DFT results

We ran rev-vdW-DF2 on P substituting for Te (site 2 of 2) in Pt2SSe2Te (space group Pm) (1 in 4) and found that its density of states within about 0.4 eV of the Fermi level is 0.233 states/eV per atom. We ran LDA on Ti$_\text{Nb}$ in Mo6 Nb1 V1 (space group P4/mmm, #123) (substituted fraction x = 1/4) and found that its density of states within about 0.4 eV of the Fermi level is 0.584 states/eV per atom. When Ag1 Cu4 F8 (space group C2/m, #12) is calculated with GGA-PBEsol (remark: doubtful: the average over energy may be far from the value at the Fermi level itself, and can even change the other way), the density of states within about 0.4 eV of the Fermi level is 0.378 states/eV per atom and the spin polarisation near the Fermi level is -98.29 %. When Br$_\text{Se}$ (site 5 of 7) in Pt4 Se7 Ta1 Te3 (space group P3m1, #156) (substituted fraction x = 1/21) is calculated with r²SCAN+D3(BJ), the density of states within about 0.4 eV of the Fermi level is 0.378 states/eV per atom. We ran r²SCAN on a neutral manganese-on-yttrium antisite defect in cubic YMnCo4 intermetallic (space group F-43m) (cell size N_atoms = 24) and found that its density of states within about 0.4 eV of the Fermi level is 0.774 states/eV per atom, its spin polarisation near the Fermi level is -62.83 %, its net spin moment of the cell is 45.78 μB and its largest spin moment on one atom is 3.971 μB. We ran r²SCAN on W4Mo (space group I4/m) and found that its density of states within about 0.4 eV of the Fermi level is 0.475 states/eV per atom. We ran HSE on Fe$_\text{Pt}$ in Al3 Cu1 Ni3 Pt1 (space group P4mm, #99) (substituted fraction x = 1/4) and found that its density of states within about 0.4 eV of the Fermi level is 0.294 states/eV per atom, its spin polarisation near the Fermi level is -1.82 %, its net spin moment of the cell is 2.447 μB and its largest spin moment on one atom is 3.031 μB. When a neutral Pb-on-Zr antisite (5-fold site) in Zr5Pb3 (space group P63/mcm) (32-atom cell) is calculated with HSE, the density of states within about 0.4 eV of the Fermi level is 0.513 states/eV per atom. When As2 Pt2 Sr1 (space group P2$_{1}$/c, #14) is calculated with LDA, the density of states within about 0.4 eV of the Fermi level is 0.467 states/eV per atom. We ran BLYP on Li$_\text{Pd}$ in Ba8 Cu1 Pd3 (space group R$\bar{3}$m, #166) (substituted fraction x = 1/6) and found that its density of states within about 0.4 eV of the Fermi level is 0.665 states/eV per atom. When Zn$_\text{Ni}$ (next to 6 Co and 6 Ni) in Co3 Cu4 Ni3 (space group P3m1, #156) (16.7% Zn-doped) is calculated with r²SCAN, the density of states within about 0.4 eV of the Fermi level is 0.683 states/eV per atom, the net spin moment of the cell is 13.32 μB and the largest spin moment on one atom is 1.986 μB. When B2 Ir5 Sc2 Si1 (space group P4/mbm, #127) is calculated with HSE, the density of states within about 0.4 eV of the Fermi level is 0.184 states/eV per atom.